First-principles data

When the etch step (*Si)2(*SiH)SiH + NH3(g) → (*Si)2SiH(NH2) + *SiH2 (NH3 breaking the Si-Si dimer bond) on Si(100)-(2×1), with one H on each dimer atom (1.18 nm² cell) is calculated with r2SCAN+rVV10, the length of the new Si-N bond in the product is 1.72 Å and the length of the new Si-H bond in the product is 1.48 Å.